First-principles data

| Compound | Symmetry | Case | Theory | Remark | Thermopower S with 1e+18 carriers/cm³ at 900 K [μV/K] | Thermopower S with 1e+19 carriers/cm³ at 900 K [μV/K] | Thermopower S with 1e+20 carriers/cm³ at 900 K [μV/K] | Thermopower S with 1e+21 carriers/cm³ at 900 K [μV/K] |
|---|---|---|---|---|---|---|---|---|
| LaCuZnP2 | #156 | p-type transport | r2SCAN+SOC | The undoped crystal's own electrons and holes change the coefficient by 10 μV/K or more up to 10¹⁸ per cm³ at 300 K, up to 10¹⁹ at 600 K and up to 10²⁰ at 900 K, and the second set's often at heavier doping and lower temperature too. Those values, of which some even have their sign reversed, hang on the gap, and on giving electrons and holes the same relaxation time. r2SCAN usually makes a gap too narrow. HSE06 gives these bands a gap of 0.48 eV | -28 | 21 | 203 | 114 |